| crystal | symmetry | case | theory | remark | electron work function [eV] | measured |
|---|---|---|---|---|---|---|
| L12 TiIr3 | Pm-3m | (111) surface, 11.1 Å film | DFT-LDA | - | 5.36 | - |
| Hf5Mn4Fe | P4/mmm, No. 123 | (1 0 1) face, film thickness 12.2 Å | r²SCAN | - | 3.71 | - |
| Mg3Pd | - | (11-20)-oriented film, thickness ≈ 12 Å, Li substituted for the outermost Mg | r²SCAN | - | 3.19 | - |
| Mg4Sc3Ag | P4/mmm, No. 123 | (1 1 0) face, film thickness 7.4 Å | GGA-PBEsol | - | 3.84 | - |
| YCoAl2 | Cmcm, No. 63 | (0 0 1) face, film thickness 14.0 Å | GGA-PBEsol | - | 4.02 | - |
| Ru4Rh3Ni | P-6m2, No. 187 | (11-20) face, film thickness 4.0 Å | GGA-PBEsol | - | 4.58 | - |
| PdAuBi4 | P21/c, No. 14 | (0 0 1) face, film thickness 10.2 Å | r²SCAN | - | 4.01 | - |
| CaZnAsCl | - | S_Cl in a sheet, 1 in every 8 substituted | r²SCAN | doubtful | 5.19 | - |
| Ti3InN | C2/m, No. 12 | (1 0 0) face, film thickness 13.3 Å | r2SCAN+SOC | - | 3.90 | - |
| CrB-type ScSi | Cmcm | (100) surface, 9.9 Å film | r2SCAN+D3(BJ)-ATM | - | 3.99 | - |
| LaAuAs | - | (11-20)-oriented film, ~9 Å thick, indexed on the ordered crystal's axes, outermost Au replaced by Ag | r²SCAN | - | 3.92 | - |
| Ta3WMo | C2/m, No. 12 | (0 1 0) face, film thickness 9.1 Å | r²SCAN | - | 4.77 | - |
| Y4CoAg | C2/c | (010) surface, 12.1 Å film | HISS | - | 3.21 | - |
| LaAg2Al2 | P4/nmm | (100) surface, 13.2 Å film | GAM | - | 3.63 | - |
| Fe8Al3 | R-3m | (10-11) surface, 10.3 Å film | GGA-PBEsol | - | 4.17 | - |
| Zr3TaSe8 | - | P_Se (site 4 of 4) in a sheet, 4.17% P-doped | r²SCAN | - | 5.12 | - |
| vanadium | Im-3m, No. 229 | (0 0 1) face, film thickness 10.4 Å | GGA-PBEsol | - | 3.87 | V (Im-3m): work function 4.3 eV (bulk) |
| Ti3Mo2Zn | - | (101) film, about 9 Å thick ({310} on the underlying cubic axes), with V for the outermost Ti | GGA-PBEsol | - | 3.73 | - |
| Cu2Al | Cmcm, No. 63 | (0 0 1) face, film thickness 8.5 Å | DFT-LDA | - | 4.92 | - |
| Au3Ag4In2 | C2/m, No. 12 | (1 0 0) face, film thickness 8.8 Å | r2SCAN+SOC | - | 4.24 | - |
| WRu5 | - | (10-10)-oriented film, approximately 8 Å in thickness, {11-20}-oriented in the parent hexagonal frame, cobalt in place of the outermost ruthenium | HSE | - | 4.74 | - |
| Ag5BiTe6 | C2/m, No. 12 | (0 1 0) face, film thickness 18.6 Å | HSE | - | 5.00 | - |
| Sn3CuO4 | - | As_O (next to 1 Cu) in a sheet, 12.5% As-doped | r²SCAN | - | 5.05 | - |
| FePt8 | - | (100)-oriented film, approximately 8 Å thick, {110} in cubic notation | r²SCAN | doubtful | 5.18 | - |
| Ba2CaNbO6 | C2/m | (010) surface, 8.9 Å film | GGA-PBEsol | - | 5.63 | - |
| Au6Ag2Zn3 | C2/m, No. 12 | (1 0 0) face, film thickness 9.2 Å | vdW-DF2 | - | 4.99 | - |
| MoPt4 | I4/mmm | (110) surface, 5.8 Å film | v2-sregTM | - | 5.25 | - |
| Co3NiSiGe | Pmn21 | (100) surface, 5.5 Å film | HSE | doubtful | 4.54 | - |
| InGaSSe | P2/m, No. 10 | (1 0 0) face, film thickness 18.9 Å | EV93 | - | 4.22 | - |
| Ag2In3Bi | Fmm2, No. 42 | (1 1 0) face, film thickness 9.9 Å | vdW-DF3-opt1 | - | 4.23 | - |
| Ru2Al3 | I4/mmm, No. 139 | (1 1 0) face, film thickness 4.3 Å | OFR2 | - | 4.58 | - |
| YZrGe | I4/mmm, No. 139 | (1 0 0) face, film thickness 8.2 Å | HSE | - | 3.30 | - |